Calculated properties

crystal  space group  case  method  result
SrAu2SnS4  I222, no. 23  (100) facet, 6.5 Å film  DFT-r2SCAN  calculated lowest direct bandgap 2.510 eV
Rb2LiRhBr6  P-3m1, no. 164  (10-10) facet, 12.6 Å film  HSE12s+SOC  calculated lowest direct bandgap 3.339 eV
InGaPSb  Pmm2  (100) surface, 18.9 Å film  sX-LDA  calculated lowest direct bandgap 0.620 eV
InSbSSe2  P3m1, no. 156  -  HSE06+D3(BJ)  calculated lowest direct bandgap 0.907 eV; hole effective mass mh* harmonically averaged over directions 0.514 m_e